Within r2SCAN meta-GGA, an O atom (bonded to 3 Ga at 1.86 to 1.97 Å) in amorphous Ga2O3 (a-Ga2O3) (no defects, quench #7) (remark: such values missed their lab check; a learned potential made the glass) is found to have a quadrupole coupling C_Q of ¹⁷O of 6.43 MHz and a field-gradient asymmetry η of 0.56.
Within HSE06 on r2SCAN geometries, an O atom (bonded to 4 In; 3.57 Å from the defect) at an O vacancy holding one H (charge +1; as H on metal; the missing O was bonded to 2 In and 2 Ga; nearest metals Ga at 1.8 Å, In at 2.2 Å, Ga at 2.3 Å, In at 2.4 Å and Ga at 3.4 Å) in amorphous indium-gallium oxide (2:1 In:Ga) (remark: such values missed their lab check; a learned potential made the glass; the structure isn't a minimum in HSE06) is found to have a quadrupole coupling C_Q of ¹⁷O of -2.92 MHz.
Within r2SCAN meta-GGA, Hf0.75Zr0.25O2 + 3.12 at.% Ba (cation basis), orthorhombic Pbca, antipolar, with 1.56% of O sites empty to balance the dopant charge (zero external stress, random alloy modelled by one Hf23Zr8BaO63 SQS) (remark: not checked against measurements) is found to have a computed band gap (counting any defect levels) of 4.5 eV.
Within rev-vdW-DF2, an ordered monolayer of the carboxylic acid C8H8O2 (R-COOH → RCOO* + ½ H2, R = benzyl) on bare (111)-oriented iridium surface (molecular coverage 5.24 nm⁻², 2 per periodic cell) (remark: not checked against measurements; a thicker slab probably binds a little more strongly) is found to have a reaction energy per molecule (from the uncoated surface and the gas, negative if favourable) of -0.96 eV and a reaction energy per area (from the uncoated surface and the gas, negative if favourable) of -5.0 eV/nm².
the gas-phase reaction between TiF4 and GeH3 yielding TiF3 and GeH3F by abstraction was studied in transition-state theory with Eckart tunneling on PW6B95-D3(BJ)//ωB97X-D3(BJ) (remark: not checked against measurements), where its log10 of the rate constant in cm³ molecule⁻¹ s⁻¹ (100 °C, high-pressure limit) equals -17.4, its log10 of the rate constant in cm³ molecule⁻¹ s⁻¹ (200 °C, high-pressure limit) equals -16.4, its log10 of the rate constant in cm³ molecule⁻¹ s⁻¹ (300 °C, high-pressure limit) equals -15.7 and its log10 of the rate constant in cm³ molecule⁻¹ s⁻¹ (400 °C, high-pressure limit) equals -15.2.
Within HSE06 hybrid DFT, the O_N–C_B pair in c-boron nitride (charge +1, spin 1/2, about C3v symmetry, nucleus: N with 1 C at 1.44 Å and 3 B at 1.58 to 1.60 Å, 1.44 Å from the atom with the most spin, mean of 3 alike) is found to have a principal ¹⁴N hyperfine value (smallest in size) of -1.33 MHz, a principal ¹⁴N hyperfine value (middle in size) of -6.96 MHz, a principal ¹⁴N hyperfine value (largest in size) of -7.61 MHz and a core-polarization part of the isotropic ¹⁴N hyperfine coupling of -0.27 MHz.
Mn on Ga's site next to interstitial F in wurtzite GaN (space group P63mc) (charge -1, spin 2, about Cs symmetry, nucleus: Ga with 4 N at 1.96 to 2.01 Å and 1 F at 2.04 Å, 3.15 Å from the atom with the most spin, mean of 2 alike) was studied in DD-PBE0 on HSE06 geometries (remark: the isotropic part lacks core polarization), where its isotropic ⁶⁹Ga hyperfine coupling a equals 5.38 MHz and its axial ⁶⁹Ga hyperfine coupling b (A∥ = a + 2b) equals 0.96 MHz.
Within HSE06 ΔSCF, an O atom (bonded to 2 Si at 1.61 to 1.65 Å with an angle of 148°; 2.2 Å from the defect's centre; 1.1 Å into the amorphous SiO2 from the Si/SiO2 interface at the channel's upper face) at an O vacancy (charge 0; 0.1 Å into the amorphous SiO2 from the Si/SiO2 interface at the channel's upper face) in a stack of HfO2/SiO2 on Si(001) (remark: atoms' shifts narrowly missed their lab check; one small model of the interface) is found to have a core-level O 1s binding-energy shift (relative to the mean line inside the amorphous SiO2 on the channel's upper face without the defect) of -0.59 eV.